Simulation summary

crystal & space group & system & method & remark & result \\
\hline
BaZnOSe & P63mc & - & HSE06 hybrid DFT & - & calculated direct band gap 3.07 eV \\
Na3Mg2SbS6 & C2/m & - & r2SCAN meta-GGA & - & net spin moment 0.0 Bohr magnetons per atom \\
Cs2TeSe4 & C2/m & - & r2SCAN+rVV10 & - & volume 35 Å³/atom \\
Ni2Sn & P6_3/mmc & - & r2SCAN meta-GGA & - & formation energy -0.1 eV atom⁻¹ \\
Mg5In & R32 & - & r2SCAN meta-GGA & - & net spin moment 0.0 Bohr magnetons per atom \\
Sr11MgV24O72 & Pm & - & r2SCAN meta-GGA & - & volume 12 Å³/atom \\
PrNi2Ge2 & I4/mmm & - & r2SCAN meta-GGA & 4f moments left out & net spin moment 0.0 Bohr magnetons per atom \\
CaPd2Ga & P6_3/mmc & no spin & r2SCAN meta-GGA & - & formation energy -0.8 eV atom⁻¹ \\
As2Te2S & R-3m & neutral As vacancy & r2SCAN+rVV10 & - & change in net magnetic moment per vacancy 0.00 μ_B \\
In7Ga24TiN32 & P-43m & - & r2SCANh & - & volume 12 Å³/atom \\
LaMgPd(20-21) surface & P-62m & - & DFT (PBEsol) & - & E_surf 1.0 J m-2 \\
D03 TaW3 & - & F at an interstitial site & r2SCAN meta-GGA & - & single-atom fluorine binding energy in the host -1.79 eV; volume change on inserting one F atom 11.8 Å3; M_tot(host cell + one F atom) − M_tot(host cell) 0.00 μ_B \\
Sc3MgIr4 & R-3m & - & r2SCAN meta-GGA & 45% if the elements aren't told apart & percentage area of the main crystallographic form in the equilibrium habit 23.3 % \\
Na3BN2 & P2_1/c & - & the study of doping limits (r2SCAN+rVV10, against HSE06's band edges) & - & n-type doping limit below the CBM -0.12 eV; p-type doping limit above the VBM 0.88 eV; larger of the n-type and p-type doping limits 0.88 eV \\
NiGaSn & F-43m & - & r2SCAN, at 300 K with vibrations & - & equilibrium volume at 300 K (r2SCAN + phonons) 17.45 Å³/atom \\
AgCrHfS4 & Imma & - & r2SCAN meta-GGA & - & bulk modulus B_0 81 GPa \\